{"compound": "wurtzite gallium nitride", "space_group": "P63mc, No. 186", "system": "point defect N_{i}, charge 0, spin 1/2, about Cs symmetry, nucleus: Ga with 4 N at 1.92 to 1.95 Å, 4.56 Å from the atom with the most spin, mean of 2 alike", "method": "HSE06", "remark": "the isotropic part lacks core polarization", "gallium-69 contact hyperfine constant [MHz]": 8.04, "b(⁶⁹Ga) (axial hf term, A∥ = a + 2b) [MHz]": 1.07}